DFT results

- cubic ZnAg3 (Pm-3m, #221), neutral Zn-on-Ag antisite defect, 32-atom supercell: PBE DOS within ~0.4 eV of EF 0.278 states/eV per atom
- Ba2MnMoO6 (Fm-3m), N substituting for O, 16.7% N: PBE+U theoretical largest Eg near the Fermi energy 0.385 eV, theoretical energy gap between occupied and unoccupied states 0.385 eV
- tetragonal ZnPbPF (100) (P4/nmm, #129), film thickness 7.9 Å: PBEsol mean nearest-neighbour (NN) spacing 2.341 Å, separation of the film's two opposite outermost atomic planes 6.066 Å, shortest nearest-neighbor distance 2.273 Å
- monoclinic ordered Ga0.8Al0.2P0.2As0.8 (Cm, #8), neutral P-on-As antisite defect (site 4 of 4), supercell size: 30 atoms, reference: pure elements: SevenNet-l3i5 (machine-learned potential) E_form -0.14 eV